First-principles data

| Crystal | Symmetry | System | Theory | Result |
|---|---|---|---|---|
| Mn2FeCoN4 | I-4 | Zn substituting for Mn (site 1 of 2), 1 in 8 | GAM | average DOS within approximately ±0.4 eV of the Fermi level 0.713 states/eV per atom |
| intermetallic FeNi₄Zn₃ | No. 123 | - | GAM | average DOS within approximately ±0.4 eV of the Fermi level 0.524 states/eV per atom; spin polarisation near the Fermi level -34.24 %; highest spin moment of any atom 2.945 μ_B |
| intermetallic ScHf₃Ir₁₂ | No. 123 | - | v2-sregTM | average DOS within approximately ±0.4 eV of the Fermi level 0.819 states/eV per atom |
| intermetallic Sc₄PdGa₃ | No. 123 | neutral Sc-on-Ga antisite (site 2 of 2), 32-atom cell | HSE03 | average DOS within approximately ±0.4 eV of the Fermi level 0.569 states/eV per atom |
| YNbAsO | No. 129 | neutral Y-on-Nb antisite, 32-atom cell | r²SCAN+rVV10 | average DOS within approximately ±0.4 eV of the Fermi level 0.393 states/eV per atom |
| intermetallic MgLa₂Au₃Ga₄ | No. 115 | neutral Mg self-interstitial, 30-atom cell | BEEF-vdW | average DOS within approximately ±0.4 eV of the Fermi level 0.460 states/eV per atom |
| calcium nickel phosphide (Ca₂Ni₁₂P₇) | No. 174 | Sr atom occupying a Ca lattice site (15-fold site), 1 in 4 | optB88-vdW | average DOS within approximately ±0.4 eV of the Fermi level 0.557 states/eV per atom |
| Hf3Zr3TiN7 | I4mm | - | LDA | average DOS within approximately ±0.4 eV of the Fermi level 0.340 states/eV per atom |